Crystal  Space group  Functional  Magnetic moment [μB per atom]
Ni3N  P-6m2  v2-sregTM  0.16